Simulation summary

* clean TiN(100), reaction Ru(tmm)(CO)3 → Ru(tmm)(CO)2* + CO* (Ru(tmm)(CO)3 = tricarbonyl(trimethylenemethane)ruthenium) at a full inhibitor layer of imidazole (bound by imidazole → C3H3N2* + ½ H2; 3.9 per nm²), less one molecule per cell,, 1.78 nm² periodic slab model: r²SCAN+rVV10 (remark: not checked against measurements; the inhibitors move aside, over an unknown barrier) ΔE, separated reactants → adsorbed products -1.14 eV
* amorphous HfO2 film surface with an areal OH density of 6.7/nm², reaction O-[C5H10F3Si]* + Hf(NMe2)4 → O-Hf(NMe2)3* + [C5H10F3Si]NMe2 (Hf(NMe2)4 = tetrakis(dimethylamido)hafnium) at a full inhibitor layer of (dimethylamino)dimethyl(3,3,3-trifluoropropyl)silane (bound by SiMe2(C2H4CF3)(NMe2) + H* → SiC5H10F3* + C2H7N; 1.7 per nm²), 1.19 nm² periodic slab model: HSE06-D3(BJ)//r²SCAN+rVV10 (remark: not checked against measurements; an unconfirmed saddle; one patch of a glass that a learned potential made; other bonds change too) transition-state level, with the zero of energy at the separated reactants 0.50 eV, barrier height measured from the adsorbed state 1.34 eV
* OCH3-terminated α-cristobalite SiO2(101) (4.9 OCH3/nm²), reaction SiMe3(NMe2) → SiMe3* + NMe2* (opening one of the surface's Si-O bonds; SiMe3(NMe2) = (dimethylamino)trimethylsilane), 1.63 nm² supercell, gas pressure 10 Pa: transition-state theory on HSE06-D3(BJ)//r²SCAN+rVV10 (remark: r2SCAN+rVV10 missed its lab check on sticking probabilities; a higher saddle may lie on the way; a lower, reacted state exists; an unconfirmed saddle; from a constrained structure, not a true saddle; with estimated vibrations) log10 of the forward rate constant from the adsorbed state (s⁻¹) at 250 °C -22.7
* W (110), bare, reaction C5H15N2Si* → CH3* + C4H12N2Si* at a full inhibitor layer of tris(dimethylamino)(methyl)silane (bound by SiMe(NMe2)3 → SiC5H15N2* + C2H6N*; 1.3 per nm²), 1.48 nm² periodic slab model: transition-state theory on rev-vdW-DF2//r²SCAN+rVV10 (remark: r2SCAN+rVV10 missed its lab check on layers' densities and losses; a higher saddle may lie on the way; with estimated vibrations) Arrhenius activation energy E_a,f of the forward step, T = 250 °C 1.10 eV, log10 of the first-order rate constant of the forward reaction in s⁻¹ at 250 °C 2.3, log10 of the forward turnover frequency in s⁻¹ at 250 °C, neglecting the reverse reaction 2.3